Simulation summary

Sr3MgO (Pm-3m)
functional: r2SCAN+rVV10, from the optical spectrum
intraband plasma frequency: 3.08 eV

TiRuGe (P-62m)
functional: r2SCAN, from the optical spectrum
intraband plasma frequency: 3.60 eV

SrY3Te4 (R-3m)
functional: r2SCAN, from the optical spectrum
intraband plasma frequency: 3.95 eV

Ti2GaO (P6_3/mmc)
functional: r2SCAN, from the optical spectrum
intraband plasma frequency: 2.35 eV

(NH4)4NbW4O15 (P-4)
functional: r2SCAN, from the optical spectrum
intraband plasma frequency: 3.91 eV

PdAlO2 (R-3m)
functional: r2SCAN, from the optical spectrum
intraband plasma frequency: 4.04 eV

Ba5C24F8 (P3)
functional: r2SCAN, from the optical spectrum
intraband plasma frequency: 2.58 eV

La2Ge3Te5Se5 (Pmn21), wavelength: 633, thickness: 10
functional: r2SCAN, from the optical spectrum
intraband plasma frequency: 5.06 eV

Ru2HfGa (Fm-3m)
functional: r2SCAN, from the optical spectrum
intraband plasma frequency: 4.60 eV

Ga10ON8 (P3m1)
functional: r2SCAN, from the optical spectrum
intraband plasma frequency: 2.47 eV

BaSeF (C2/m)
functional: r2SCAN, from the optical spectrum
intraband plasma frequency: 3.36 eV

Cu9Al3Ge (P63/m)
functional: r2SCAN, from the optical spectrum
intraband plasma frequency: 6.07 eV

Hf3Al4C6 (R-3m)
functional: r2SCAN, from the optical spectrum
intraband plasma frequency: 2.70 eV

Y2SnSe2 (P4/nmm)
functional: r2SCAN, from the optical spectrum
intraband plasma frequency: 4.40 eV

ScHfN2 (P6_3/mmc)
functional: r2SCAN, from the optical spectrum
intraband plasma frequency: 4.00 eV

K3SrSi8 (P6/mmm)
functional: r2SCAN, from the optical spectrum
intraband plasma frequency: 4.52 eV